Computed values

Calculations on an In atom (with a share of the trapped electrons; neighbours O at 2.06, 2.20, 2.43 and 2.46 Å; nearest metal Zn at 2.79 Å; 1.67 Å from the defect) at an O vacancy (charge 0; the missing O was bonded to 1 In and 3 Zn; nearest metals In at 1.7 Å, Zn at 1.7 Å, Zn at 1.7 Å, Zn at 2.6 Å and Zn at 3.3 Å) in amorphous In-Zn oxide (In:Zn = 1:1) with r2SCAN (remark: a learned potential made the glass) yield a ns(defect) − ns(no defect) within the same atom's sphere of 0.11.

With r2SCAN+rVV10 on r2SCAN geometries, we obtain for an interstitial Sn solute atom in organically modified silicate glass (SiCOH) with two methyl groups to every three Si (midgap Fermi level) (remark: not checked against measurements; the glass is a bond-switching model; a higher charge may be more stable; no lower charge was tried) an energetically favoured charge state of 0.00 e.

With detailed balance with unit sticking on RPBE//rev-vdW-DF2, we obtain for WOF3 adsorbed on Si-terminated tetragonal WSi2(112) (remark: the same calculation in rev-vdW-DF2 missed its lab check on binding energies; some starts fell apart, so it may be short-lived) a desorption rate constant at 200 °C, log10(k/s⁻¹) of -3.6, a desorption rate constant at 300 °C, log10(k/s⁻¹) of 0.3 and a desorption rate constant at 400 °C, log10(k/s⁻¹) of 3.0.

With r2SCAN, we obtain for diffusion of interstitial oxygen in cubic Ni₃Si (Pm3̄m) (highest-energy TS for 3D migration, O coordination: 4 Ni + 2 Si) (remark: rough, from a coarse k-mesh) a relaxation volume of 10.5 Å^3.

With HSE06 on r2SCAN geometries, we obtain for S-doped InP (F-43m, 6.1×10²⁰ cm⁻³, 3.12% of P sites substituted) (periodically arranged neutral impurities, cell dimensions from r2SCAN+rVV10 for the undoped crystal, no spin-orbit interaction) (remark: not checked against measurements) an energy shift of the top of the valence band on doping, with the cores of the host atoms lined up of -0.067 eV, a spectral weight retained by the valence band edge of 98 %, a sulfur character of the valence band edge of 1.2 %, a dopant-induced CB edge shift (host-core reference) of -0.145 eV, a spectral weight retained by the conduction band edge of 96 % and a S character at the bottom of the conduction band of 2.2 %.

Calculations on SiH₂Cl* dissociation to SiH₂* + Cl* at the (211) surface of rhodium with harmonic transition-state theory on rev-vdW-DF2 (remark: this method missed its lab check on barriers) yield a log10(k_rev/s⁻¹) at 300 °C, per site at unit coverages of 6.0.

With r2SCAN+rVV10, we obtain for Mg-substituted m-phase Hf₀.₅Zr₀.₅O₂ (P21/c) with a Mg cation fraction of 3.12% and a compensating O-vacancy fraction of 1.56% (zero stress, one Zr₁₆Hf₁₅MgO₆₃ special quasirandom structure (SQS)) an effective coordination number (ECN) of O of 3.4 and an average bond length lav of O of 2.131 angstrom.

Calculations on NO(ads) → N(ads) + O(ads) on Mo(110) with 10.7 O atoms per nm² preadsorbed (1.12 nm² surface supercell) with harmonic transition-state theory on r2SCAN+rVV10//rev-vdW-DF2 (remark: the same calculation in rev-vdW-DF2 missed its lab check on clean surfaces' barriers; the layer rearranges into a higher form than its reference, and a lower one may exist; the layer has a lower arrangement that the search missed; the barrier may be too high, as the path starts above the reactants' lowest state; no saddle was found on the path) yield a log10 k_fwd (s⁻¹) at 200 °C of 8.5, a log10 k_fwd (s⁻¹) at 300 °C of 9.4, a log10 k_fwd (s⁻¹) at 400 °C of 10.0 and a log10(k_rev/s⁻¹) at 300 °C, per site at unit coverages of -20.3.

Calculations on a surface O atom (bonded to 3 Ti, and to Hf of the adsorbate; 1.1 Å below the adsorbate-free surface's top heavy atom) beside the adsorbed product of the step Hf(NMe2)4 → Hf(NMe2)3* + NMe2* on bare rutile-phase TiO₂ (110) substrate (at a coverage of 0.87/nm²) with r2SCAN+rVV10 (remark: the product may have lower forms) yield a minimum bond distance r_min(O–Ti) of 1.95 angstrom, a longest O–Ti bond length of 2.17 angstrom and an O–Hf bond length to the adsorbate of 2.29 angstrom.

Calculations on the gas-phase reaction IrI3 + NH3 → IrI2(NH2) + HI with PBE0-D3(BJ) (remark: not checked against measurements; the saddle lies below the separated products; a ground state's spin is unsure; the products need a change of spin; the barrier from the reactants' complex may be much higher) yield a ΔH‡ (298 K), one step, relative to separated reactants of 49.0 kJ mol⁻¹ and an activation entropy at 298 K and 1 bar for a single step, relative to separated reactants of -147 J/(mol K).

With r2SCAN, we obtain for an O atom (bonded to 1 Ga and 3 Zn; 2.72 Å from the defect) at an O vacancy holding one H (charge -1; as H on metal; the missing O was bonded to 2 Ga and 1 Zn; nearest metals Ga at 1.6 Å, Ga at 1.7 Å, Zn at 2.1 Å, Zn at 2.6 Å and Zn at 3.5 Å) in amorphous gallium-zinc oxide (1:2 Ga:Zn) (remark: such values missed their lab check; a learned potential made the glass; metals trap two of the electrons, and in HSE06 such forms are almost never as stable as charge +1) a ¹⁷O NMR quadrupolar coupling parameter C_Q of 4.02 MHz and a quadrupolar asymmetry parameter ηQ of 0.35.

With r2SCAN with half a core hole, we obtain for an O atom (neighbours Zn at 1.96 Å (which has 4 O), Zn at 2.06 Å (4 O), In at 2.11 Å (6 O), In at 2.13 Å (5 O)) in amorphous In-Ga-Zn oxide (In:Ga:Zn = 3:1:2) (defect-free, quenched sample 4, 1 eV broadening, energy scale calibrated to ZnO's measured peak) (remark: such values missed their lab check; a learned potential made the glass) an O K-edge absorption threshold (taken at a cross-section of 0.25 Mb) of 531.94 eV, a spectral centroid Ec of the oxygen K-edge absorption in the range 528 to 548 eV of 538.90 eV, an energy position of peak 1 of 3 in the O K-edge X-ray absorption near-edge structure of 534.5 eV, an energy position of oxygen K-edge XANES peak 2 of 3 of 539.8 eV and an energy of the 3rd of 3 peaks in the O K-edge XAS spectrum of 545.3 eV.

Calculations on tricarbonyl(1,3-cyclohexadiene)ruthenium adsorbed on a full inhibitor layer of (dimethylamino)trimethylsilane (bound by SiMe3(NMe2) + H* → SiC3H9* + C2H7N; 0.7 per nm²) on SiOCH, modeled as methylated amorphous SiO₂ with 2.8 Si-CH₃ and 1.4 OH per nm² (1.45 nm² surface unit cell) with r2SCAN+rVV10 (remark: not checked against measurements; one patch of a glass that a learned potential made; the slab may have a lower form) yield an E_ads of the molecule (negative = bound) of -0.65 eV.

Calculations on an In atom (with a share of the trapped electrons; neighbours O at 2.07, 2.13, 2.14 and 2.40 Å; nearest metal In at 2.85 Å; 2.9 Å from the defect) at interstitial H (charge -1; as a hydroxyl; nearest metals In at 2.7 Å, In at 2.8 Å, In at 2.9 Å, In at 3.0 Å and In at 3.1 Å) in amorphous In2O3 with r2SCAN (remark: a learned potential made the glass; it may ionize in a larger cell; metals trap two of the electrons, and in HSE06 such forms are almost never as stable as charge +1) yield a ns(defect) − ns(no defect) within the same atom's sphere of 0.06.

With r2SCAN+rVV10 in VASP, we obtain for MeOH adsorbed on hydroxylated wurtzite ZnO(10-10), with 3.0 terminal OH, 3.0 bridging OH and 3.0 H2O per nm² (molecular adsorbate, areal density 0.75 nm⁻²) (remark: not checked against measurements) an adsorption energy, negative when adsorption is favourable of -0.73 eV.

With r2SCAN, we obtain for the hafnium self-interstitial in monoclinic HfO₂ (q = 0) a q_Bader(Hf) for one atom 0.0 Å from the defect center of 1.39 e, an average partial charge from Bader analysis of 3 oxygen atoms 2.1 Å away from the defect center of -1.34 e, a q_Bader(O) for one atom 2.2 Å from the defect center of -1.34 e, a q_Bader(O) for one atom 2.3 Å from the defect center of -1.39 e, an average partial charge from Bader analysis of 2 hafnium atoms 2.6 Å away from the defect center of 2.35 e and a q_Bader(O) for one atom 2.7 Å from the defect center of -1.38 e.